Calculated properties

With r2SCAN+rVV10, we obtain for the reaction Ru(chd)(CO)3 → Ru(chd)(CO)3* (between the inhibitors; Ru(chd)(CO)3 = tricarbonyl(1,3-cyclohexadiene)ruthenium) at a full inhibitor layer of butanal (bound by butanal → C4H7O* + ½ H2; 3.8 per nm²), less one molecule per cell, on bare Ru(0001) surface (1.57 nm² cell) (remark: not checked against measurements; the inhibitors move aside, over an unknown barrier) an energy change of reaction from isolated reactants to adsorbed products of -3.29 eV.
Calculations on Co_W in 2H-tungsten diselenide [#194] with DD-RSH-CAM (remark: this method missed its lab check on levels) yield an E_ZPL (electron capture, initial charge 0) of 0.97 eV, a Franck–Condon relaxation energy on electron trapping by the 0 charge state of 0.08 eV, a peak emission energy Eem for electron capture at charge 0 (if radiative) of 0.89 eV and a free-to-bound emission linewidth at 300 K (electron capture in charge state 0) of 0.15 eV.
Calculations on epsilon-InNi [#191] ((10-11) top surface, current along [-12-10], single crystal with fully diffuse surfaces) with r2SCAN + a Boltzmann size-effect model (remark: not checked against measurements; its bulk resistivity comes from a calculation that missed its lab check) yield a square-wire resistivity at 295 K and 5 nm linewidth of 99.7 micro-ohm cm, a square-wire resistivity at 295 K and 10 nm linewidth of 65.0 micro-ohm cm and a square-wire resistivity at 295 K and 20 nm linewidth of 45.4 micro-ohm cm.
Calculations on MoO(NH₂)Cl₃ adsorbed on the Mo/N-terminated (001) surface of β-Mo₂N with r2SCAN+rVV10//rev-vdW-DF2 (remark: the same calculation in rev-vdW-DF2 missed its lab check) yield an E_form (ref. Mo(s), HCl(g), NH₃(g), H₂O(g), H₂(g)) of -7.49 eV.
With r²SCAN, we obtain for phosphorus on Mo sites in the tetragonal MoSi₂(110) / Ti-terminated TiN(111) coincidence interface (most stable site, one solute atom per 0.71 nm², matched at 4:9 surface cells, rotated by 0.1°, TiN strained by 0.9% and 0.6%) (remark: an idealized interface, with no sites tried inside the TiN) a smallest P-Si spacing around the P solute of 2.28 angstrom, a smallest P-Ti spacing around the P solute of 2.66 angstrom, a smallest P-Mo spacing around the P solute of 2.81 angstrom, a net atomic charge of the P solute (Bader) of -1.27 e, a μ_Hirshfeld(P solute) of 0.00 μ_B and an atomic volume of the P solute (Voronoi) of 14.7 Å³.
Calculations on Clᵢ in 3C-silicon carbide [#216] (charge +1, no free-carrier scattering, 1e20 defects/cm³) with PBEsol (partly with r2SCAN force constants) + T-matrix and Boltzmann transport (remark: the same calculation in r2SCAN missed its lab check on dopants that give free carriers; the defect's scattering is probably a little low; may not be converged in the phonon mesh; from a small supercell, whose images affect the defect strongly) yield a relative decrease in lattice thermal conductivity κL at 300 K of 55 % and an added lattice thermal resistivity Δ(1/κL) at 300 K of 2.5 m K/kW.
With r2SCAN-D4//ωB97X-D3(BJ), we obtain for the gas-phase dissociative ionization e⁻ + PH2(OtBu) → PH2⁺ + OtBu + 2 e⁻ (remark: not checked against measurements) a reaction threshold energy from thermochemistry at 0 K of 13.22 eV.
With ωB97M-V with measured sublimation enthalpies, we obtain for the reaction Rh(EtCp)(cod)(g) + 9/2 CH3CH(CH3)OH(g) → Rh(s) + 9/2 CH3C(CH3)O(g) + 15/2 C2H4(g) (cod: 1,5-cyclooctadiene) (remark: this method missed its lab check) a 298 K reaction enthalpy of 4.84 eV.
With r²SCAN, we obtain for an O atom (bonded to 2 Ga and 1 Zn; to 2 Ga and 2 Zn without the defect; 2.71 Å from the defect) at an O vacancy holding two H (charge 0; as two H on metals; the missing O was bonded to 2 Ga and 1 Zn; nearest metals Ga at 1.7 Å, Zn at 1.9 Å, Ga at 2.9 Å, Zn at 3.4 Å and Zn at 3.6 Å) in amorphous gallium-zinc oxide (1:5 Ga:Zn) (remark: such values missed their lab check; a learned potential made the glass; includes a lasting rearrangement of the glass) a NQCC C_Q for ¹⁷O of 5.79 MHz and an asymmetry ηQ of the quadrupole coupling tensor of 0.64.
With PBE0-D3(BJ)/SMD//B3LYP-D4, we obtain for the aqueous cleavage of the Si-H bond of SiH(SiH3)2-H (a cluster model of silicon) by two HF (3 further explicit waters, etchant at 1 mol/L, its parts already together, associative path) (remark: this method missed its lab check) a Gibbs free energy barrier at 25 °C (largest rise from the reactants or any preceding minimum) of 90.9 kJ mol⁻¹ and a log10 of the per-bond transition state theory rate in s⁻¹ at 25 °C with 1 M preformed etchant complex of -3.1.
With r²SCAN, we obtain for cobalt interstitial in methylated silica glass (SiCOH) with two methyls per three silicon atoms (charge -1, Fermi level at mid-gap, mean over cells' lowest sites) (remark: not checked against measurements; the glass is a bond-switching model) an E_sol (ref. bulk Co) of 5.05 eV and a dissolution energy with respect to a free Co atom of 0.42 eV.
With r2SCAN+rVV10//rev-vdW-DF2, we obtain for SiCl2I2 adsorbed on Si-terminated CoSi2(111) (remark: the same calculation in rev-vdW-DF2 missed its lab check) an adsorption energy (negative values indicate binding) of -0.59 eV and a formation energy relative to HCl(g), SiH₄(g), HI(g) and H₂(g) of -3.57 eV.
With ωB97X-D3(BJ), we obtain for gaseous Ta(SiH3)F4⁻ (doublet, anion of: tetrafluoro(silyl)tantalum) a min. Hirshfeld spin on one F atom of 0.00 and a highest F Hirshfeld spin population of 0.07.
With r2SCAN+rVV10, we obtain for the tetragonal (P42/nmc) phase of Hf₀.₅Zr₀.₅O₂ doped with Mg on 3.12% of cation sites, with 1.56% of the O sites vacant for charge compensation (clamped to the polar phase's (111) plane at +1% biaxial strain, in its own lowest orientation, one quasi-random Zr16Hf15MgO63 cell) (remark: not checked against measurements; the tetragonal cell is distorted, and is tetragonal only on average) a smallest of the three pseudocubic lattice parameters of 5.071 angstrom, an intermediate pseudocubic lattice constant of 5.085 angstrom and a longest pseudocubic lattice parameter of 5.189 angstrom.
With PBEsol on rescaled r2SCAN geometries, we obtain for an isolated [111] nanowire with a diameter of 0.81 nm, made of ruthenium aluminide [#221] (20 atoms per repeat, as Al10Ru10) (remark: this method missed its lab check on elements' work functions) a workfunction ϕ of 4.50 eV.
Calculations on a vacant O site at the 180° domain wall lying in the (100) plane of the polar o-phase (Pca2₁) of Hf₀.₅Zr₀.₅O₂ (with the tetragonal pattern kept and the polar layers in register, cations ordered in planes that alternate along c, charge 0, defect at (0.25, 0.25, 0.25) of the non-polar parent's cell, 4-fold O site, one defect per 51 Å² of wall) with r2SCAN on r2SCAN+rVV10 geometries (remark: not checked against measurements) yield a magnitude of ΔE between the domains on either side of the wall of 0.038 eV.
With r2SCAN+rVV10, we obtain for a free-standing (010) slab of antipolar orthorhombic (Pbca) HfO₂ with 8 cation layers (indexed on a 10.0 × 5.2 × 5.0 Å cell, bare) (remark: not checked against measurements) a mean cation q_Bader (cation layer 1 from the surface, two-face average) of 2.57 e, a mean cation q_Bader (cation layer 2 from the surface, two-face average) of 2.65 e, a mean cation q_Bader (cation layer 3 from the surface, two-face average) of 2.66 e and a mean cation q_Bader (cation layer 4 from the surface, two-face average) of 2.66 e.
Calculations on the reaction cyclo[CH(SiCl2)CHCHCHCH]* → cyclo[CH(SiCl)CHCHCHCH]* + Cl* on Si-terminated C54-TiSi2(111) with optB88-vdW//rev-vdW-DF2 (remark: the same calculation in rev-vdW-DF2 missed its lab check) yield a forward activation barrier from the adsorbed reactant of 0.18 eV.
With HSE06 + a hydrogenic model with r2SCAN's band mass, we obtain for Cuᵢ in zinc-blende aluminum phosphide [#216] (remark: a lower state may be missing; not converged with the cell's size; less sure for a partly filled d or f shell; this method missed its lab check) a (0/+) level relative to the valence band maximum of 2.23 eV and a (0/+) level's depth below the conduction band minimum of 0.05 eV.
Calculations on P_Ga in corundum-type gallium(III) oxide (neutral, 1e20 defects/cm³) with r2SCAN + T-matrix and Boltzmann transport (remark: this method missed its lab check) yield a mean rate of pure mass-difference scattering of phonons by defects at 1.5 THz of 0.071 ns⁻¹, a mean rate of pure mass-difference scattering of phonons by defects at 2 THz of 0.23 ns⁻¹, a mean rate of pure mass-difference scattering of phonons by defects at 3 THz of 1.3 ns⁻¹, a mean rate of pure mass-difference scattering of phonons by defects at 4 THz of 6.9 ns⁻¹, a mean rate of pure mass-difference scattering of phonons by defects at 6 THz of 29 ns⁻¹ and a mean rate of pure mass-difference scattering of phonons by defects at 8 THz of 40 ns⁻¹.
With ωB97M-V//ωB97X-D3(BJ), we obtain for the gas-phase dissociative electron attachment e⁻ + SiCpCl → SiCl⁻ + Cp (remark: not checked against measurements) a reaction threshold energy from thermochemistry at 0 K of 2.12 eV.
With HSE06 on r2SCAN geometries, we obtain for an O atom (bonded to 1 In and 2 Ga; 2.70 Å from the defect) at interstitial H (charge -1; as H on metal; nearest metals Ga at 1.6 Å, Ga at 2.1 Å, Zn at 2.9 Å, Ga at 3.2 Å and Ga at 3.2 Å) in a-InGaZnO (In:Ga:Zn = 2:1:2) (remark: such values missed their lab check; a learned potential made the glass; usually not the lowest form at this charge) a NQCC C_Q for ¹⁷O of 6.01 MHz.
With B3LYP-D4/C-PCM, we obtain for the third intermediate in the aqueous cleavage of the Si-O bond of SiF3-OB(OH)3⁻ (a cluster model of borosilicate glass) by HF with H3O⁺ (3 further explicit waters, etchant at 1 mol/L, its parts already together, associative path; at this point: adduct) an interatomic distance r(Si-O) for the bond to the departing group of 1.876 angstrom.
Calculations on slip by 1/2[10-1] on (111) in CuAu [P4/mmm] with PBEsol on r2SCAN geometries (remark: not checked against measurements) yield an unstable SFE with both in-plane and out-of-plane relaxation of 223 mJ/m².